First-principles data

* CNH* ⟶ NH* + C* dissociation on the Si-terminated (111) facet of TiSi2 (C54 phase): optB88-vdW//rev-vdW-DF2 (remark: not checked against measurements; the surface itself rearranges) reaction energy with each species adsorbed separately -1.11 eV
* Σ57 (445)[1-10] symmetric tilt grain boundary in bcc Mo: PBEsol + Landauer transport (remark: the same calculation in r2SCAN missed its lab check) specific resistance 0.696 fΩ m², mean electron reflection probability 46.5 %, Landauer conductance per unit area 0.6682 ×10¹⁵ S/m²
* Ti2PbC [P63/mmc], monocrystalline with (10-10) top facet, current flow along [-12-10], zero surface specularity: r²SCAN + a Boltzmann size-effect model (remark: not checked against measurements; its bulk resistivity comes from a calculation that missed its lab check) resistivity at 295 K for a film thickness of 5 nm 25.0 μΩ·cm, resistivity at 295 K for a film thickness of 10 nm 19.8 μΩ·cm, resistivity at 295 K for a film thickness of 20 nm 17.1 μΩ·cm
* polar orthorhombic (Pca21) HfO2 with Ti on 3.12% of the cation sites, stress-free, one quasi-random Hf31TiO64 cell: PBEsol (remark: not checked against measurements) polycrystalline bulk modulus in the Hill approximation 215 GPa, arithmetic mean of the Voigt and Reuss shear moduli 112 GPa